First-principles data

Calculations on vacancy-ordered double perovskite Rb2SnCl6 (No. 225) (on the lattice of Cs2SnCl6) with r2SCAN yield a bulk modulus of 7 GPa.
Calculations on tetragonal P2 Pb1 Si1 (No. 122) with r2SCAN+SOC yield a volume of 23 Å³ per atom.